First-principles data

r²SCAN+rVV10 gives the band of the O-H stretch of hydrogen-bonded OH bonded to two Hf (the higher in wavenumber of 2 such; one mode per cell) at the reacting site after the step O-H* + MoO2Cl2 → O-MoO2Cl* + HCl on hydroxylated monoclinic HfO2(-111) with terminal and bridging OH densities of 2.3 and 2.3 nm⁻² respectively (slab model with a cell area of 1.3 nm²) (remark: the product may have lower forms) a mean length of the stretching bonds of 0.969 Å, a Cartesian force constant between the bond's two atoms (along the bond) of 46.0 eV/Å² and a hydrogen-bond length from H to O of 2.10 Å.
CCSD(T)//ωB97X-D3(BJ) gives the gas-phase dissociative ionization e⁻ + ZnEtCl → ZnEt⁺ + Cl + 2 e⁻ (remark: not checked against measurements) a thermochemical threshold energy at 0 K of 11.66 eV.
PBEsol on rescaled r²SCAN geometries gives one B atom captured by the Ni monovacancy in AlNi (Pm-3m) (remark: not checked against measurements) a log10 of the vacancies per host atom needed to trap half of the B (100 °C) of -18.4, a log10 of the vacancies per host atom needed to trap half of the B (400 °C) of -10.6 and a log10 of the vacancies per host atom needed to trap half of the B (800 °C) of -7.0.
RPBE gives an adsorbed Au monomer on the clean (001) surface of beta-Mo2N (before reaction with the surface) (remark: the same calculation in r2SCAN+rVV10 missed its lab check) a binding energy against the free atom (positive if bound) of 2.91 eV.
r²SCAN+rVV10 predicts that wurtzite AlN co-doped with Mg (12.5% of cation sites) and Ge (12.5% of cation sites) (stress-free, Al36Mg6Ge6N48 SQS supercell, one configuration) has a mean Bader charge of Al of 2.50 e, a mean Bader charge of Ge of 2.06 e, a mean Bader charge of Mg of 1.69 e and a mean Bader charge of N of -2.34 e.
B3LYP-D4/C-PCM predicts that the aqueous-phase H2O2 oxidation of the SiH(SiH3)F-SiH3 cluster model of Si at its Si-Si bond (microsolvated by 3 additional H2O, c(etchant) = 1 mol/L, oxidation in multiple steps) (remark: this method missed its lab check) has a Gibbs energy rise at 25 °C (between the two points that set ωB97M-V's barrier) of 73.5 kJ/mol.
GGA-PBEsol predicts that interstitial He in HfZrO4 (Pc) (an ordered alloy, in the lowest form on its migration path) (remark: a rival form or path lies close; not checked against measurements) has a lowest principal value of the elastic dipole (positive if it expands the crystal) (charge 0) of 4.0 eV, a middle principal value of the elastic dipole (positive if it expands the crystal) (charge 0) of 5.8 eV and a highest principal value of the elastic dipole (positive if it expands the crystal) (charge 0) of 7.2 eV.
DLPNO-CCSD(T)/CBS//B3LYP-D4 plus ωB97M-V/SMD solvation gives hydrolysis of the Si–N bond in the silicon nitride cluster model Si(NH2)2(OH)-NHSiH3 by water in aqueous solution (associative route in pure H₂O, 3 explicit waters in addition to the reactants) (remark: this method missed its lab check; ωB97M-V's Si-N barriers are far below those from measured etch rates) a Gibbs energy barrier at 25 °C (largest rise from the reactants or any minimum reached first) of 64.8 kJ/mol and a log10 of the Eyring rate per bond in s⁻¹ (25 °C, in pure water) of 1.4.
ωB97M-V/SMD//B3LYP-D4 gives the aqueous cleavage of the In-O bond of In(OH)2(H2O)-OZn(OH)(H2O)2 (a cluster model of an oxide of In, Ga, Zn or Sn, such as IGZO or ITO) by water (hydrolyzed in pure water, 3 more waters included explicitly) (remark: this method missed its lab check; includes the metal's uptake of water; the metal may hold too few waters; forms with a further bridge, which can be much lower, were left out) a Gibbs energy of the reactant complex relative to the separated reactants (25 °C) of -11.5 kJ/mol, a Gibbs energy of the transition state relative to the separated reactants (In-O breaks, 25 °C) of 29.9 kJ/mol and a Gibbs energy of the product complex relative to the separated reactants (25 °C) of 12.2 kJ/mol.
r²SCAN gives Mo segregated at the Σ9 (221)[1-10] symmetric tilt grain boundary in fcc Cu (Cu-site substitution at the site of greatest compression, GB area per solute 0.77 nm²) (remark: this method missed its lab check) a segregation energy from a substitutional site in bulk Cu (negative if bound) of -0.10 eV.
r²SCAN+rVV10 predicts that the reaction AsH3 → AsH2* + H* on Cl/Si0.5Ge0.5(100)-(2×1) (two Cl per dimer, one on each atom) (1.22 nm² periodic slab model) (remark: one random arrangement of the alloy) has a As-Si distance at the transition state (a bond that the reaction forms) of 2.37 Å, a H-Ge distance at the transition state (a bond that the reaction forms) of 1.95 Å, a As-H distance at the transition state (a bond that the reaction breaks) of 1.61 Å and a lower bound on the transition state's imaginary frequency of 790 cm-1.
LAK gives bcc Rb (at the r2SCAN equilibrium geometry) a mean Fermi velocity of 8.02 ×10⁵ m/s.
r²SCAN+rVV10 gives a surface In atom (bonded to 5 O and F; 1.3 Å below the surface's top heavy atom; one of 3 alike) of fluorinated bixbyite In2O3(111) at a bridging F coverage of 3.4 nm⁻² a shortest bond length In-O of 2.14 Å, a longest bond length In-O of 2.27 Å and a bond length In-F of 2.27 Å.
r²SCAN+rVV10 predicts that a near-interface O vacancy in interface model 2 of SiO2 on Si(001) (1.4 Å into the amorphous SiO2 from interface 1, total charge 0, reaction: Si-Si + H2O → Si-OH + H-Si) (remark: one path at one site in one model; the reactants have a lower arrangement; not checked against measurements) has a forward barrier of 1.35 eV and a reaction energy (final less initial state) of -0.92 eV.
r²SCAN+rVV10 gives the reaction Si-O + HF → Si-F + H-O of one molecule with one Si-O bond in porous organosilicate glass (SiCOH) with two methyl groups to three Si (modelled as Si27C18O45H54) (at one 1.63 Å bond picked for a low product, with the attacked Si bonded to 3 O and 1 C, and the leaving O to 2 Si at an angle of 138° to the bond) (remark: barely checked against measurements; the glass is a bond-switching model; probably about 0.2 eV too low, to judge by coupled cluster on molecules; the highest of 2 saddles) a transition-state energy (relative to the free gas and the empty glass) of 0.82 eV and an activation barrier (from the molecule's lowest state beside the bond) of 1.20 eV.
scalar-relativistic r²SCAN predicts that the isolated neutral Ti–Ti diatomic system (lowest-energy electronic solution found) has an energy of the next electron configuration found above the lowest (1.6 Å apart) of 0.12 eV and an energy of the next electron configuration found above the lowest (1.8 Å apart) of 0.47 eV.
GGA-PBEsol predicts that rutile-type TiO2 with 2 substitutional Al on the Ti sublattice and 1 vacancy on the O sublattice per 16-formula-unit cell (most stable configuration found, (110)-oriented film coherently strained on SnO2, P1 symmetry, ideal rutile axes with a ≤ b) (remark: not checked against measurements; the rutile cell can't hold a distortion that may lower it; for one orientation of the dopants) has a lattice constant a of 4.545 Å, a lattice constant b of 4.594 Å, a lattice constant c of 3.212 Å, a volume per formula unit of 33.45 Å³ and a largest deviation of a cell angle from 90° of 3.9 degrees.
r²SCAN+rVV10 predicts that the reaction MoO2Cl2 → MoO2Cl* + Cl* (dissociative adsorption) on clean wurtzite ZnO(10-10) surface (1.34 nm² simulation cell) has a Mo-O distance at the transition state (a bond that the reaction forms) of 2.71 Å, a Cl-Zn distance at the transition state (a bond that the reaction forms) of 2.43 Å, a Mo-Cl distance at the transition state (a bond that the reaction breaks) of 2.52 Å and a lower bound on the transition state's imaginary frequency of 49 cm-1.
r²SCAN+rVV10//rev-vdW-DF2 predicts that Co(CH2CHCH2)* on Co/Si-terminated CoSi(100) precovered with 8.5 SiCl/nm² (periodic surface cell of 1.17 square nanometres) (remark: the same calculation in rev-vdW-DF2 missed its lab check on clean surfaces; the search may have missed a lower arrangement of the layer; the slab's lower magnetic state isn't used) has a formation energy (against Co(s), CH4(g) and H2(g)) of 3.94 eV and a change in adsorption energy from the clean surface (positive if weaker) of 1.15 eV.
HSE06 ΔSCF predicts that an O atom (bonded to 1 Al at 1.78 Å and 3 Hf at 2.02 to 2.76 Å; 2.2 Å from the defect's centre; 0.5 Å into the amorphous HfO2 from the interface) at an O vacancy (charge 0; 1.7 Å into the amorphous HfO2 from the interface) in a stack of amorphous Al2O3 capped with amorphous HfO2 (remark: atoms' shifts narrowly missed their lab check; one small model of the interface) has a core-level O 1s binding-energy shift (relative to the same atom without the defect) of 0.00 eV.
scalar-relativistic r²SCAN predicts that an isolated pair of neutral He and Hf atoms (lowest electronic state found, positive if the Hf end is positive) has a dipole moment (0.8 Å apart) of 1.43 D, a dipole moment (0.9 Å apart) of 1.31 D, a dipole moment (1 Å apart) of 1.04 D, a dipole moment (1.1 Å apart) of 0.70 D, a dipole moment (1.2 Å apart) of 0.33 D and a dipole moment (1.3 Å apart) of -0.03 D.
r²SCAN+rVV10 predicts that the ligand transfer O* + SOCl2 → O-SOCl* + Cl*, which hands Cl to a top Mg atom (originally bonded to 5 O) on pristine MgO(100) surface (in-plane supercell area: 1.41 nm2) (remark: not checked against measurements; the ligand ends on another atom) has a reaction energy (from the separated reactants to the product) of -1.10 eV.
PBEsol on HSE06 geometries predicts that a vacancy of N next to a vacancy of Si in beta-Si3N4 (P63/m) (charge +1, spin 1, on the N site with 3 Si at a mean 1.73 Å, about C1 symmetry, nucleus: N with 2 Si at 1.64 Å, 3.09 Å from the atom with the most spin) has an isotropic ¹⁴N hyperfine coupling a of 15.3 MHz, an axial ¹⁴N hyperfine coupling b (A∥ = a + 2b) of 3.32 MHz, a quadrupole coupling eQVzz/h of ¹⁴N of -0.96 MHz and a net spin on the atom (in its Voronoi cell) of 0.223 electrons.
r²SCAN+rVV10 gives P21/c Hf0.5Zr0.5O2 with 3.12% of the cations replaced by Ca, charge-balanced by O vacancies at 1.56% site concentration (in-plane lattice fixed to the polar phase's (111) plane at +3% biaxial strain, most stable orientation of this phase, one Zr16Hf15CaO63 special quasirandom structure) a mean Born effective charge of Ca of 2.57 e, a mean Born effective charge of Hf of 5.17 e, a mean Born effective charge of Zr of 5.24 e and a mean Born effective charge of O of -2.60 e.
optB88-vdW//rev-vdW-DF2 gives Al(acac)(CH3) adsorbed on Ru(10-15) (acac: acetylacetonate) (remark: the same calculation in rev-vdW-DF2 missed its lab check; some starts fell apart, so it may be short-lived) a formation energy (against Al(s), CH4(g), H2O(g) and H2(g)) of 0.94 eV.
r²SCAN with semicore states predicts that an O atom (bonded to 1 In, 1 Ga and 1 Zn at 1.81 to 2.05 Å) in amorphous mixed oxide of indium, gallium and zinc in the atomic proportions 1:1:2 (non-defective cell, melt-quench realization 6) (remark: such values missed their lab check; a learned potential made the glass) has a quadrupole coupling C_Q of ¹⁷O of 4.68 MHz.
r²SCAN+rVV10 predicts that Ca on B's site in h-BN (P63/mmc) (remark: the spin is unsure) has a unpaired electrons (charge +1) of 2, a unpaired electrons (charge 0) of 1, a unpaired electrons (charge -1) of 0.0, a local moment on the Ca atom (charge +1, in its PAW sphere) of 0.00 μB and a local moment on the Ca atom (charge 0, in its PAW sphere) of 0.01 μB.
transition-state theory on rev-vdW-DF2//r²SCAN+rVV10 gives the reaction W(CO)6 → W(CO)5* + CO at a full inhibitor layer of (dimethylamino)trimethylsilane (bound by SiMe3(NMe2) + H* → SiC3H9* + C2H7N; 2.8 per nm²), less one molecule per cell, on amorphous SiO2 surface with an OH density of 4.1 nm⁻² (1.45 nm² slab cell, gas phase at 10 Pa) (remark: not checked against measurements; one patch of a glass that a learned potential made; the slab has a lower form; with estimated vibrations) a log10 of the net rate per site in s⁻¹, ignoring competing reactions (150 °C) of -15.7, a log10 of the net rate per site in s⁻¹, ignoring competing reactions (250 °C) of -12.8 and a log10 of the net rate per site in s⁻¹, ignoring competing reactions (350 °C) of -10.9.
ωB97M-V/C-PCM//B3LYP-D4 gives Si–Si cleavage through HF-assisted water attack on Si(OH)3-SiH3 (a molecular model of silicon) in aqueous solution (with 3 extra explicit water molecules and 1 M etchant, via an associative route) (remark: this method missed its lab check; in ωB97M-V/SMD it lies below a neighboring minimum, so is no barrier from that side) a Gibbs energy of the first transition state relative to the separated reactants (Si-O forms, 25 °C) of 63.9 kJ/mol.
r²SCAN on HSE06 geometries predicts that H at an interstitial site neighboring H at an interstitial site in α-Al2O3 (charge -1, spin 1/2, about C1 symmetry, nucleus: O with 4 Al at 1.86 to 1.98 Å and 1 H at 2.04 Å, 2.04 Å from the atom with the most spin) (remark: this charge is never the stable one; in a test radical the isotropic part was over 25% off the all-electron value) has an isotropic ¹⁷O hyperfine coupling a of -40.6 MHz and an axial ¹⁷O hyperfine coupling b (A∥ = a + 2b) of -9.45 MHz.
a collision-limit estimate on ωB97M(2)//PBE0-D3(BJ) gives the gas-phase reaction [ZnHBr]2 → 2 ZnHBr (remark: not checked against measurements) a log10 of an upper bound on the high-pressure rate constant in s⁻¹ (200 °C) of 8.8, a log10 of an upper bound on the high-pressure rate constant in s⁻¹ (300 °C) of 10.1 and a log10 of an upper bound on the high-pressure rate constant in s⁻¹ (400 °C) of 11.1.
r²SCAN gives Cu on Zn's site in zinc-blende ZnS (F-43m) (in its lowest form at each charge) (remark: not checked against measurements) a relaxation volume (charge 0) of -3.6 Å³, a slope of the formation energy with tensile biaxial strain in the (001) plane (charge 0, minimum over orientations) of -31 meV/%, a slope of the formation energy with tensile biaxial strain in the (001) plane (charge 0, maximum over orientations) of 37 meV/%, a slope of the formation energy with tensile strain under uniaxial stress along [110] (charge 0, minimum over orientations) of -16 meV/% and a slope of the formation energy with tensile strain under uniaxial stress along [110] (charge 0, maximum over orientations) of 19 meV/%.